Calculated properties

Formula; Space group; Method; Remark; Result; measured
bismuth iron oxide (Bi3FeO7); P21; r2SCAN+U; -; "rate of change of the band gap with pressure -20.6 meV/GPa; theoretical band gap volume deformation potential 2.09 eV; theoretical dE_g^dir/d ln V 2.09 eV; log-log slope of magnetic moment versus volume 0.06; hydrostatic bulk modulus 101 GPa"; -
C8H10I2; C2/c; r2SCAN+rVV10; -; "rate of change of the band gap with pressure -93.5 meV/GPa; theoretical band gap volume deformation potential 0.89 eV; theoretical dE_g^dir/d ln V 0.08 eV; hydrostatic bulk modulus 9.6 GPa"; -
C6H14CuN4O12; P-1; r2SCAN+rVV10; -; "rate of change of the band gap with pressure 18.5 meV/GPa; theoretical band gap volume deformation potential -0.30 eV; theoretical dE_g^dir/d ln V -0.34 eV; hydrostatic bulk modulus 16.4 GPa"; -
chromium(II) oxide (CrO); Cccm; r2SCAN+U; -; "rate of change of the band gap with pressure -20.0 meV/GPa; theoretical band gap volume deformation potential 2.80 eV; theoretical dE_g^dir/d ln V 2.80 eV; log-log slope of magnetic moment versus volume 0.31; hydrostatic bulk modulus 140 GPa"; -
K2O9Si3Ti; R3; r²SCAN; -; "rate of change of the band gap with pressure 16.7 meV/GPa; theoretical band gap volume deformation potential -0.82 eV; theoretical dE_g^dir/d ln V -0.61 eV; hydrostatic bulk modulus 49.1 GPa"; -
CaIrAsO6; P-31c; r²SCAN; -; "rate of change of the band gap with pressure -5.6 meV/GPa; theoretical band gap volume deformation potential 0.61 eV; theoretical dE_g^dir/d ln V 0.41 eV; log-log slope of magnetic moment versus volume 0.10; hydrostatic bulk modulus 108 GPa"; -
cobalt vanadium sulfide (CoVS3); P21/m; r2SCAN+rVV10; -; "rate of change of the band gap with pressure -12.9 meV/GPa; theoretical band gap volume deformation potential 1.00 eV; theoretical dE_g^dir/d ln V 1.15 eV; log-log slope of magnetic moment versus volume 1.72; hydrostatic bulk modulus 77.4 GPa"; -
silver rhodium fluoride (Ag3RhF6); C2/m; r²SCAN; -; "rate of change of the band gap with pressure -32.0 meV/GPa; theoretical band gap volume deformation potential 1.67 eV; theoretical dE_g^dir/d ln V 1.67 eV; hydrostatic bulk modulus 52.0 GPa"; -
Hg(IO3)2; P21; r2SCAN+rVV10; -; "rate of change of the band gap with pressure 10.5 meV/GPa; theoretical band gap volume deformation potential -0.50 eV; theoretical dE_g^dir/d ln V -0.55 eV; hydrostatic bulk modulus 47.2 GPa"; -
Ca4AsNSe; I4mm; r²SCAN; -; "rate of change of the band gap with pressure -36.2 meV/GPa; theoretical band gap volume deformation potential 2.11 eV; theoretical dE_g^dir/d ln V 1.94 eV; hydrostatic bulk modulus 58.2 GPa"; -
tantalum niobium vanadium oxide (TaNbV2O6); R3; r2SCAN+U; -; "rate of change of the band gap with pressure -4.9 meV/GPa; theoretical band gap volume deformation potential 0.88 eV; theoretical dE_g^dir/d ln V 0.55 eV; log-log slope of magnetic moment versus volume 0.89; hydrostatic bulk modulus 178 GPa"; -
Ga2AlAsSe3; Cm; r2SCAN+rVV10; -; "rate of change of the band gap with pressure 114 meV/GPa; theoretical band gap volume deformation potential -5.30 eV; theoretical dE_g^dir/d ln V -5.09 eV; hydrostatic bulk modulus 46.4 GPa"; -
BaRhTeO6; P312; r²SCAN; -; "rate of change of the band gap with pressure -3.7 meV/GPa; theoretical band gap volume deformation potential 0.34 eV; theoretical dE_g^dir/d ln V 0.35 eV; log-log slope of magnetic moment versus volume 0.12; hydrostatic bulk modulus 91.8 GPa"; -
Rb3TlCl6; P21/c; r2SCAN+rVV10; -; "rate of change of the band gap with pressure 12.8 meV/GPa; theoretical band gap volume deformation potential -0.25 eV; theoretical dE_g^dir/d ln V -0.25 eV; hydrostatic bulk modulus 19.1 GPa"; -
AsSe2; C2/m; r2SCAN+rVV10; -; "rate of change of the band gap with pressure -54.1 meV/GPa; theoretical band gap volume deformation potential 1.24 eV; theoretical dE_g^dir/d ln V 3.25 eV; hydrostatic bulk modulus 22.9 GPa"; -
Cu2MnS2SnTe2; C2; r²SCAN; -; "rate of change of the band gap with pressure 25.9 meV/GPa; theoretical band gap volume deformation potential -1.51 eV; theoretical dE_g^dir/d ln V -1.51 eV; log-log slope of magnetic moment versus volume 0.12; hydrostatic bulk modulus 58.4 GPa"; -
InV3O8; P1; r2SCAN+U; -; "rate of change of the band gap with pressure -30.7 meV/GPa; theoretical band gap volume deformation potential 4.18 eV; theoretical dE_g^dir/d ln V 4.67 eV; log-log slope of magnetic moment versus volume 0.32; hydrostatic bulk modulus 136 GPa"; -
rubidium manganese oxide (Rb2Mn3O4); C2/c; r2SCAN+U; -; "rate of change of the band gap with pressure 27.4 meV/GPa; theoretical band gap volume deformation potential -1.40 eV; theoretical dE_g^dir/d ln V -1.91 eV; log-log slope of magnetic moment versus volume 0.10; hydrostatic bulk modulus 51.2 GPa"; -
lanthanum gallium titanium oxide (La8Ga2Ti2O19); Pm; r²SCAN; -; "rate of change of the band gap with pressure -3.1 meV/GPa; theoretical band gap volume deformation potential 0.35 eV; theoretical dE_g^dir/d ln V 0.35 eV; hydrostatic bulk modulus 116 GPa"; -
lithium oxide (Li2O); Pnma; r²SCAN; -; "rate of change of the band gap with pressure 127 meV/GPa; theoretical band gap volume deformation potential -10.1 eV; theoretical dE_g^dir/d ln V -10.1 eV; hydrostatic bulk modulus 79.9 GPa"; bulk modulus 188 GPa (anti-cottunite)
Tb7MnBr12; R-3; r2SCAN+rVV10; "4f levels left out; 4f moments left out"; "rate of change of the band gap with pressure -116 meV/GPa; theoretical band gap volume deformation potential 2.52 eV; theoretical dE_g^dir/d ln V 2.25 eV; log-log slope of magnetic moment versus volume 0.27; hydrostatic bulk modulus 21.7 GPa"; -
Ca3SiO4Br2; P-1; r²SCAN; -; "rate of change of the band gap with pressure 91.6 meV/GPa; theoretical band gap volume deformation potential -4.78 eV; theoretical dE_g^dir/d ln V -4.78 eV; hydrostatic bulk modulus 52.2 GPa"; -
Ba5Mn3O12Cl; P63/m; r2SCAN+U; -; "rate of change of the band gap with pressure 6.3 meV/GPa; theoretical band gap volume deformation potential -0.39 eV; theoretical dE_g^dir/d ln V -0.37 eV; log-log slope of magnetic moment versus volume 0.13; hydrostatic bulk modulus 61.5 GPa"; -
GaPSe4; I-4; r2SCAN+rVV10; -; "rate of change of the band gap with pressure -126 meV/GPa; theoretical band gap volume deformation potential 3.09 eV; theoretical dE_g^dir/d ln V 0.14 eV; hydrostatic bulk modulus 24.6 GPa"; -